Computed values

| Compound | Symmetry | Case | Method | Result |
|---|---|---|---|---|
| AlAs₄In₃ | Amm2 | on the lattice of In3AlP4 | revPBE0 | calculated bandgap energy 2.24 eV |
| NbMo4Pt2Al | P-4m2 | - | hybrid DFT (HSE06) | cell volume per atom 15.5 A^3/atom |